First-principles data

With DFT-PBEsol, we obtain for Co2NiSi6 [P-3m1] a lattice parameter a of 3.773 angstrom and a length of lattice vector c of 9.191 angstrom.